Cs4PtH6 (Im-3m); r²SCAN+rVV10; volume: 31.3 Å³ per atom
RbCrSnO4 (Pm); r²SCAN+U; volume: 15.6 Å³ per atom
CaPbZnCl6 (P-31c); r²SCAN+rVV10; volume: 26.2 Å³ per atom
TiTa3N4 (Pm-3m); r²SCAN; volume: 10.4 Å³ per atom
RbSrBiBr6 (P-31c); r²SCAN+rVV10; volume: 39.6 Å³ per atom
CrHf3S8 (R-3m); r²SCAN+rVV10; volume: 21.6 Å³ per atom
Rb3GdSb2O6 (P-3m1); r²SCAN; volume: 20.5 Å³ per atom
CaZn6Al (P4/mmm); r²SCAN; volume: 18.1 Å³ per atom
CaAgSbTe3 (P2_1/m); r²SCAN+rVV10; volume: 29.9 Å³ per atom
ScNbRh6 (Fm-3m); r²SCAN; volume: 14.6 Å³ per atom
Pd8AuGe2 (Immm); r²SCAN; volume: 15.4 Å³ per atom
Bi12O16F5 (P-1); r²SCAN; volume: 15.9 Å³ per atom